Calculated properties

When P_O in rutile IrO2 (site fraction 1/16) is calculated with rVV10, the density of states within about 0.4 eV of the Fermi level is 0.461 states/eV per atom.